Simulation summary

Q: What does r²SCAN ΔSCF on r²SCAN+rVV10 geometries give for a surface F atom (bonded to Al; 0.1 Å below the adsorbate-free surface's top heavy atom; one of 3 alike) beside intact adsorbed HBr on AlN(0001), with three F for every four top Al atoms (coverage 1.00 per nm²) (remark: its lab check passed, but had no case like this; the slab has an unscreened polarization field; the slab's own field lowers the top's lines by roughly 0.55 eV against the substrate's; at best metastable, as a reacted form is lower; a bond of the surface opens)?
A: The binding energy E_b of the fluorine 1s level with respect to the vacuum level of the surface without adsorbates (calibrated to one measured line) is 690.31 eV.